| compound | theory | remark | result |
|---|---|---|---|
| SiF3* → SiF2* + F* on Ni/Si-terminated NiSi(111) | rev-vdW-DF2 | - | TS F···Si distance (bond cleavage) 2.16 Å; modulus of the imaginary harmonic frequency of the transition structure on a rigid slab 115 cm-1; net QTAIM charge on the adsorbate in the transition state -0.57 e; change in forward activation energy on including zero-point energy -0.04 eV |
| the reaction SiF3I* → SiF2I* + F* on Ni-terminated δ-Ni2Si(100) (axes b < a < c) | rev-vdW-DF2 | DFT didn't follow the whole path | TS F···Si distance (bond cleavage) 2.22 Å; modulus of the imaginary harmonic frequency of the transition structure on a rigid slab 178 cm-1; net QTAIM charge on the adsorbate in the transition state -0.42 e; change in forward activation energy on including zero-point energy -0.05 eV |
| reaction of adsorbed SiF with adsorbed H to form adsorbed HF and adsorbed Si on ruthenium (0001) | rev-vdW-DF2 | - | TS F···Si distance (bond cleavage) 1.99 Å; F-H separation at the saddle point for the nascent bond 1.12 Å; modulus of the imaginary harmonic frequency of the transition structure on a rigid slab 816 cm-1; net QTAIM charge on the adsorbate in the transition state 0.52 e; change in forward activation energy on including zero-point energy -0.07 eV |
| the reaction SiF* → F* + Si* on Mo(111) | rev-vdW-DF2 | - | TS F···Si distance (bond cleavage) 2.14 Å; modulus of the imaginary harmonic frequency of the transition structure on a rigid slab 167 cm-1; net QTAIM charge on the adsorbate in the transition state -0.82 e; change in forward activation energy on including zero-point energy -0.02 eV |